Computed values

| Formula | Case | Theory | Remark | log10(rate on H-terminated SiGe / rate on SiO$_2$) at 400 °C | log10(rate on H-terminated SiGe / rate on SiO$_2$) at 500 °C | log10(rate on H-terminated SiGe / rate on SiO$_2$) at 600 °C |
|---|---|---|---|---|---|---|
| (2×1)-reconstructed Si$_{0.5}$Ge$_{0.5}$(100) with every dimer atom capped by one H, versus a-SiO$_2$ bearing 4.1 OH nm⁻² | initial uptake of B2H6 with no inhibitor, precursor at 10 Pa | transition-state theory on optB88-vdW//r2SCAN+rVV10 (no better than guessing on published processes) | r2SCAN+rVV10 missed its lab check on sticking probabilities; first steps on ideal surfaces, not a film's selectivity; one patch of a glass that a learned potential made; the slab has a lower form; this approach missed its lab check on selectivity; uptake on H-terminated SiGe may be too low | -2.9 | -2.3 | -1.9 |